Computed values

crystal	space group	system	method	remark	result
LuNb$_{3}$O$_{6}$	No. 182	He interstitial	r²SCAN	in a cell of 20 atoms	binding energy E$_{b}$ of one inserted He atom -0.52 eV; ΔV$_{rel}$(He_i) 2.4 Å^3
Lu$_{2}$ReSi$_{3}$	No. 194	He interstitial	r²SCAN	in a cell of 12 atoms	binding energy E$_{b}$ of one inserted He atom -2.49 eV; ΔV$_{rel}$(He_i) 9.8 Å^3
BaTiN2	P3_121	He(i)	r²SCAN	-	binding energy E$_{b}$ of one inserted He atom -0.51 eV; ΔV$_{rel}$(He_i) 2.6 Å^3; net cell magnetic moment change ΔM for one added He atom 0.00 μ_B
Ta$_{6}$Ir$_{2}$Pt$_{5}$Sn$_{7}$	No. 1	He interstitial	r²SCAN	in a cell of 20 atoms	binding energy E$_{b}$ of one inserted He atom -0.64 eV; ΔV$_{rel}$(He_i) 2.2 Å^3
Zr$_{2}$Ti$_{6}$N$_{8}$Te	No. 65	He interstitial	r²SCAN	in a cell of 34 atoms	binding energy E$_{b}$ of one inserted He atom -0.28 eV; ΔV$_{rel}$(He_i) 0.5 Å^3
LuV$_{6}$S$_{8}$	No. 10	He interstitial	r²SCAN	-	binding energy E$_{b}$ of one inserted He atom -0.44 eV; ΔV$_{rel}$(He_i) 4.4 Å^3; net cell magnetic moment change ΔM for one added He atom 0.00 μ_B
AgNpO$_{4}$	No. 166	He interstitial	r²SCAN	-	binding energy E$_{b}$ of one inserted He atom -0.66 eV; ΔV$_{rel}$(He_i) 4.5 Å^3; net cell magnetic moment change ΔM for one added He atom 0.00 μ_B
Si$_{5}$O$_{4}$N$_{4}$	No. 29	He interstitial	r²SCAN	-	binding energy E$_{b}$ of one inserted He atom -0.29 eV; ΔV$_{rel}$(He_i) 2.3 Å^3; net cell magnetic moment change ΔM for one added He atom 0.00 μ_B
Sc4V6C9	C2/m	interstitial He	r²SCAN	-	binding energy E$_{b}$ of one inserted He atom -2.16 eV; ΔV$_{rel}$(He_i) 4.0 Å^3; net cell magnetic moment change ΔM for one added He atom 0.00 μ_B
NaZr$_{8}$TaC$_{8}$Sb$_{2}$	No. 166	He interstitial	r²SCAN	-	binding energy E$_{b}$ of one inserted He atom -0.99 eV; ΔV$_{rel}$(He_i) 5.3 Å^3; net cell magnetic moment change ΔM for one added He atom 0.00 μ_B
CaMg5N4	P63/mmc	interstitial He	r²SCAN	-	binding energy E$_{b}$ of one inserted He atom -0.85 eV; ΔV$_{rel}$(He_i) 2.1 Å^3; net cell magnetic moment change ΔM for one added He atom 0.00 μ_B
Ti9Pb2C6	P-31m	interstitial He	r²SCAN	in a cell of 17 atoms	binding energy E$_{b}$ of one inserted He atom -0.85 eV; ΔV$_{rel}$(He_i) 3.0 Å^3